According to SevenNet-0 (machine-learned potential), LaCdPO (space group R-3m) has an elastic constant C44 of 31.01 GPa, a Poisson's ratio (Hill average) of 0.324, a longitudinal speed of sound in a polycrystal of 4.355 km/s, a transverse speed of sound in a polycrystal of 2.222 km/s and an elastic Debye temperature of 270.4 K.